Simulation summary

Calculations on interstitial H near the interface of Si3N4 on the polar faces of GaN (5.4 Å into the GaN from interface 2, the N face, (000-1), of GaN against Si3N4, bonded to 1 Ga + 1 N at charge +1, bonded to 3 Ga at charge -1) with r²SCAN (remark: one site in one model; the H stays a proton, with its electrons on the stack's own atoms; the same calculation in HSE06 missed its lab check) yield an effective correlation energy U (charge 0) of -1.51 eV.

Calculations on the reaction [C2H3O2]* + HfCp2Cl2 → Cl* + [C2H3O2]Hf(C5H5)2Cl (HfCp2Cl2 = dichlorobis(cyclopentadienyl)hafnium) at a full inhibitor layer of acetic acid (bound by AcOH + NH2* → C2H3O2* + NH3; 4.3 per nm²) on amorphous Si3N4 film surface with NH2 and NH site densities of 4.3 and 4.3 nm⁻², respectively (surface cell area 1.16 nm², p = 10 Pa) with transition-state theory on HSE06-D3(BJ)//r2SCAN+rVV10 (remark: not checked against measurements; from a constrained structure, not a true saddle; its edge-sharing tetrahedra may be unusually reactive; one patch of a glass that a learned potential made; the slab has a lower form; with estimated vibrations) yield a log10 of the net rate per site in s⁻¹, ignoring competing reactions (150 °C) of -24.2, a log10 of the net rate per site in s⁻¹, ignoring competing reactions (250 °C) of -20.0 and a log10 of the net rate per site in s⁻¹, ignoring competing reactions (350 °C) of -17.2.

With PBE0-D3(BJ), we obtain for the gas-phase reaction HfEt(NMe2)3 → HfH(NMe2)3 + C2H4 a magnitude of the transition state's imaginary frequency of 255 cm-1, a C-H distance in the transition state (breaking bond) of 1.814 Å, a Hf-C distance in the transition state (breaking bond) of 2.572 Å and a Hf-H distance in the transition state (forming bond) of 1.905 Å.

With r2SCAN+rVV10, we obtain for a 5-atom Ir cluster on monolayer MoSe2 (lowest heaped or upright form) a shortest Ir-Ir distance within the cluster of 2.41 Å, a shortest distance to a surface Se atom of 2.31 Å, a net Bader charge on the cluster of 0.03 e, a net Hirshfeld spin moment on the cluster of 2.7 μB and an adhesion energy against the free cluster frozen in this shape (positive if bound) of 4.93 eV.

Calculations on a Ga atom (neighbours O at 1.83, 1.86, 1.88 and 1.89 Å; nearest metal Ga at 2.85 Å; 1.79 Å from the defect) at an O vacancy (charge +1; the missing O was bonded to 3 Ga; nearest metals Ga at 1.8 Å, Ga at 1.8 Å, Ga at 1.9 Å, Ga at 3.4 Å and Ga at 3.5 Å) in amorphous-phase Ga2O3 with HSE06 on r2SCAN geometries (remark: not checked against measurements; a learned potential made the glass; this method's Ga and In couplings were 30 to 70% too small in two measured radicals; the isotropic part lacks core polarization; this form is never the stable one in HSE06) yield an isotropic ⁶⁹Ga hyperfine coupling of 34.5 MHz, a principal ⁶⁹Ga hyperfine value (smallest in size) of 26.5 MHz, a principal ⁶⁹Ga hyperfine value (middle in size) of 28.9 MHz and a principal ⁶⁹Ga hyperfine value (largest in size) of 48.2 MHz.

With HSE06, we obtain for H interstitial in amorphous In-Zn-O (In:Zn = 2:1) (averaged over samples) (remark: a learned potential made the glass; not checked against measurements; the RPA puts such levels lower in energy; some of its traps are shallow in r2SCAN, and may ionise in a larger cell) a transition level below conduction band (+1/-1, between each charge's most stable site) of -0.86 eV.

With HSE06 on r2SCAN geometries, we obtain for an O atom (of a hydroxyl; neighbours Ga at 1.92 Å (which has 4 O), Zn at 2.01 Å (4 O); H at 0.985 Å; 0.99 Å from the defect) at interstitial H (charge -1; as a hydroxyl; nearest metals Ga at 2.4 Å, Zn at 2.5 Å, Zn at 2.5 Å, Zn at 2.6 Å and Zn at 3.0 Å) in a-Ga-Zn-O (cation ratio Ga:Zn = 1:5) (remark: such values missed their lab check; a learned potential made the glass; it may ionize in a larger cell; metals trap two of the electrons, and in HSE06 such forms are almost never as stable as charge +1; includes a lasting rearrangement of the glass) a quadrupole coupling C_Q of ¹⁷O of -5.20 MHz and a field-gradient asymmetry η of 0.67.

Calculations on the reaction Zr* + 4 F* + 2 NH3(g) → ZrF4(NH3)2(g) at the added Zr atom (originally bonded to 6 F) on β-ZrF4(100) with one ZrF4 adunit (lateral cell area of 1.54 nm²) with r2SCAN+rVV10 (remark: not checked against measurements) yield an overall reaction energy per atom removed of 0.12 eV.

With r²SCAN, we obtain for a Mg substitutional on Hf paired with a F substitutional on O in monoclinic HfO2 [P2_1/c] (charge -1, on the O site with 3 Hf at 2.04 to 2.14 Å, atom: F with 2 Hf at 2.13 to 2.23 Å, 1 Mg at 2.19 Å and 4 O at 2.54 to 2.77 Å, part of the defect) a Bader charge of F (ground state) of -0.81 e.

With ωB97M-V//ωB97X-D3(BJ), we obtain for Zr(OH)2⁻ formation by electron attachment to gas-phase ZrF(OH)2 with loss of a neutral fluorine atom (remark: not checked against measurements) a thermochemical threshold energy at 0 K of 6.35 eV.

Calculations on the gas-phase reaction of CuI with HCl giving the oxidative-addition product CuHClI with ωB97X-D3(BJ) yield an activation entropy at 298 K and 1 bar (from separated reactants, triplet path) of -101.4 J/(mol K) and a zero-point contribution to the activation enthalpy (from separated reactants, triplet path) of -5.6 kJ/mol.

Calculations on an unsupported MgO(110) film (NaCl structure, Fm-3m, 10 cation layers) (2×2 slab model with a 50 Å² cross section, 2 HF added to each of its two faces) with one-shot HSE06 on r2SCAN+rVV10 orbitals and geometries (remark: not checked against measurements) yield a surface energy (mean of both faces, relative to the crystal and free HF at 0 K) of 0.40 J/m², an energy relative to the bulk rock salt (Fm-3m) phase and free HF at 0 K of 61.1 meV per cation and an energy change from the bare film (per HF taken up, negative if favorable) of -3.118 eV.

Calculations on the aqueous reaction H3PO4 + Ga(OH)2(OGaF2(H2O))(H2O) → P(O)(OH)2(OGaF2(H2O)) + Ga(OH)3(H2O) (1 molar in pure water, molecules treated as undissociated, explicit solvent omitted) with ωB97M-V/SMD//B3LYP-D4 (remark: checked against only a few measurements) yield a Gibbs energy of reaction at 25 °C of 8.8 kJ/mol and an electronic energy of reaction of 11.7 kJ/mol.

Calculations on a Sn substitutional on Si in beta-SiC (charge state q = 0) with HSE06 (remark: from a small supercell, whose images affect the defect strongly) yield an on-site force constant of Sn (in any direction) of 26.0 eV/Å².

With r2SCAN+rVV10, we obtain for single Ga atom on freestanding monolayer 1H-WSe2 with one W and its six coordinating Se atoms removed (in its adsorbed configuration) a Bader charge of Ga of -0.04 e and a shortest Ga-W distance of 3.02 Å.

With r2SCAN+rVV10, we obtain for the etch step (*O)3Si(CH3) + H(g) → (*O)3Si(CH2•) + H2(g) (H• taking H) on α-cristobalite SiO2(101) slab terminated by 4.9 single Si–OH groups per nm² of surface (periodic slab with a lateral area of 1.63 nm²) a H-H distance at the transition state (a bond that the reaction forms) of 0.91 Å, a C-H distance at the transition state (a bond that the reaction breaks) of 1.38 Å and a lower bound on the transition state's imaginary frequency of 1062 cm-1.

With transition-state theory on rev-vdW-DF2//r2SCAN+rVV10, we obtain for the reaction MoO2(acac)2 → C10H13MoO6* + H* (by C-H scission; MoO2(acac)2 = bis(acetylacetonato)dioxomolybdenum) at a full inhibitor layer of bis(dimethylamino)dimethylsilane (bound by SiMe2(NMe2)2 → SiC6H17N2* + ½ H2; 2.0 per nm²) on Mo (110), bare (surface cell area 1.54 nm², p = 10 Pa) (remark: not checked against measurements; the adsorbed precursor is ionized, so this holds only at about one per cell; the inhibitors move aside, over an unknown barrier; with estimated vibrations) a Arrhenius activation energy of the reaction from the adsorbed state (250 °C) of 0.79 eV and a log10 of the rate constant of the reaction from the adsorbed state in s⁻¹ (250 °C) of 1.8.

Calculations on m-ZrO2(-111), clean before modification, with 0.8 O nm⁻² converted to 2 Cl each (lateral cell area of 1.33 nm²) with RPBE//r2SCAN+rVV10 yield a shift of the vacuum level from the unmodified surface (against the potential deep in the slab) of 0.40 eV.

With rev-vdW-DF2, we obtain for SiH3Cl on clean NiSi(010) (Pnma setting, b the shortest axis) (molecular adsorption, coverage 0.89 nm⁻²) (remark: may include a relaxation of the slab itself; partly dissociated, with a bond stretched by over 18%; the thin slab distorts; the surface is metastable, as it has a lower form; at best metastable, as a reacted form is lower in r2SCAN+rVV10) a shortest bond from adsorbate Cl to surface Ni of 2.31 Å.

With DD-r2SCAN, we obtain for interstitial Ir in wurtzite GaN [P63mc] (net spin 0 μB at charge +3 and 1 μB at charge +2, in a metastable form at charge +2) (remark: one charge is never the lowest (negative U); such values missed their lab check) a vertical emission energy if radiative (electron capture at charge +3) of 0.84 eV, a vertical photoionization energy (electron release from charge +2) of 3.00 eV, a vertical emission energy if radiative (hole capture at charge +2) of 0.69 eV and a vertical photoionization energy (hole release from charge +3) of 2.85 eV.

Calculations on monoclinic (P21/c) Hf0.5Zr0.5O2 with Al on 12.5% of the cation sites and compensating vacancies on 3.12% of the O sites (stress-free, one quasi-random Hf14Zr14Al4O62 cell) with PBEsol (remark: not checked against measurements) yield a shortest edge of the pseudocubic cell of 5.051 Å, a middle edge of the pseudocubic cell of 5.162 Å and a longest edge of the pseudocubic cell of 5.240 Å.

With r2SCAN-D4/SMD//B3LYP-D4 with no outer waters and a literature proton hydration energy, we obtain for the aqueous equilibrium C3H7NO2 ⇌ C3H6NO2⁻ + H⁺ (ligand, in any protonation state: β-alaninate) (remark: the same calculation in ωB97M-V/SMD missed its lab check; the method's mean absolute error on like measurements is 3.4 log units) a pKa at 25 °C of 12.7.

Calculations on the gas-phase dissociative electron attachment e⁻ + Sn(acac) → Sn⁻ + acac (acac: acetylacetonato) with ωB97M-V//ωB97X-D3(BJ) (remark: not checked against measurements) yield a thermochemical threshold energy at 0 K of 2.43 eV.

Calculations on the reaction of adsorbed N(CH3)2 with adsorbed HCOOH to form adsorbed HN(CH3)2 and HCOO on W(110) with harmonic transition-state theory on rev-vdW-DF2 (remark: this method missed its lab check on barriers) yield a log10 of the forward rate constant in s⁻¹ (200 °C, per site at unit coverages) of 7.6, a log10 of the forward rate constant in s⁻¹ (300 °C, per site at unit coverages) of 8.5, a log10 of the forward rate constant in s⁻¹ (400 °C, per site at unit coverages) of 9.2 and a log10 of the backward rate constant in s⁻¹ (300 °C, per site at unit coverages) of 5.7.

With r2SCAN + Landauer transport, we obtain for the 70° (1 0 1)/(-5 -1 -2) asymmetric grain boundary in Os2Al3-type Ru2Al3 (remark: this method missed its lab check on pure metals' clean boundaries; a form of nearly equal energy has another resistance) a specific resistance of 2.92 fΩ m², a mean electron reflection probability (incident from the (1 0 1) grain) of 58.2 %, a mean electron reflection probability (incident from the (-5 -1 -2) grain) of 59.3 % and a Landauer conductance per area of 0.2011 ×10¹⁵ S/m².

Calculations on the gas-phase reaction SiMe3(OEt) → SiMe2(OEt) + Me with r2SCAN-D4//PBE0-D3(BJ) yield a bond dissociation enthalpy at 298 K of 359.8 kJ/mol.

Calculations on a vacancy of O next to interstitial H in HfSiO4 [I41/amd] (charge -2, spin 1/2, about C1 symmetry, nucleus: O with 1 Si at 1.72 Å and 2 Hf at 2.09 to 2.21 Å, 3.79 Å from the atom with the most spin) with r2SCAN on HSE06 geometries yield a net spin on the atom (in its Voronoi cell) of 0.021 electrons.

With PBEsol, we obtain for D022 HfAl3 (Al3Ti-type structure) (remark: not checked against measurements) a ballistic conductance per area (across the (001) plane) of 0.472 ×10¹⁵ S/m², a ballistic conductance per area (across the (100) plane) of 0.522 ×10¹⁵ S/m², a ballistic conductance per area (across the (110) plane) of 0.464 ×10¹⁵ S/m², a ballistic conductance per area (across the (101) plane) of 0.517 ×10¹⁵ S/m², a ballistic conductance per area (across the (111) plane) of 0.473 ×10¹⁵ S/m² and a ballistic conductance per area (mean over all planes) of 0.494 ×10¹⁵ S/m².

Calculations on the SiHI3* → SiI3* + H* step on the Si-terminated IrSi(011) slab (axes b < a < c) with harmonic transition-state theory on RPBE//rev-vdW-DF2 (remark: the path may rise further; it probably has a faster way to split; only an estimate, as no saddle converged; a reactant or product has no intact minimum; further bonds break past the saddle) yield a log10 of the backward rate constant in s⁻¹ (300 °C, per site at unit coverages) of 1.2.

With PBEsol, we obtain for wz-ZnO with La and compensating vacancies on 8.33% and 4.17% of the cation lattice sites, respectively (fully relaxed, single Zn42La4O48 SQS) (remark: not checked against measurements) an electromechanical coupling kt² of 6.5 %.

Calculations on Sc4Rh7Ge6 [Im-3m] (r2SCAN structure) with HSE06 + Boltzmann transport with a constant mean free path (remark: not checked against measurements) yield a transverse orbital magnetoresistance Δρ/ρ (averaged over three axes, with field times mean free path at 100 T nm) of 2.1 %, a transverse orbital magnetoresistance Δρ/ρ (averaged over three axes, with field times mean free path at 1000 T nm) of 46 %, a longitudinal orbital magnetoresistance Δρ/ρ (averaged over three axes, with field times mean free path at 100 T nm) of 1.2 % and a longitudinal orbital magnetoresistance Δρ/ρ (averaged over three axes, with field times mean free path at 1000 T nm) of 19 %.

With harmonic transition-state theory on r2SCAN+rVV10//rev-vdW-DF2, we obtain for SiF2I2* → SiFI2* + F* on the Si-terminated C54-TiSi2(111) surface (remark: the same calculation in rev-vdW-DF2 missed its lab check on barriers; a lower path, on which other bonds change too, may exist; only an estimate, as no saddle converged) a log10 of the forward rate constant in s⁻¹ (200 °C) of 3.0, a log10 of the forward rate constant in s⁻¹ (300 °C) of 4.8, a log10 of the forward rate constant in s⁻¹ (400 °C) of 6.1, a log10 of the backward rate constant in s⁻¹ (300 °C, per site at unit coverages) of 0.5 and a log10 of the reaction probability per collision from the gas (300 °C) of -8.5.